{"formula": "Ag2GePdSe4", "sg": "I-4, #82", "xc": "r2SCAN+rVV10", "first-neighbor distance r(Ge–Se) [Å]": 2.40, "first-neighbor distance r(Pd–Se) [Å]": 2.47, "first-neighbor distance r(Ag–Se) [Å]": 2.59}
{"formula": "Fr2PdTe2", "sg": "Immm, #71", "xc": "r2SCAN+rVV10", "4d-projected electron count per Pd site in the occupied bands": 9.3, "Pd 4d-band center vs. VBM (occupied states) [eV]": -2.33, "5s-projected electron count per Te site in the occupied bands": 1.8, "Te 5s-band center vs. VBM (occupied states) [eV]": -10.67, "5p-projected electron count per Te site in the occupied bands": 4.8, "Te 5p-band center vs. VBM (occupied states) [eV]": -1.94}